Rb2TeBrCl5 [#8] by SevenNet-l3i5 (machine-learned potential) => transverse acoustic velocity vT in polycrystalline form 0.764 km/s, θD from the mean sound velocity 79.32 K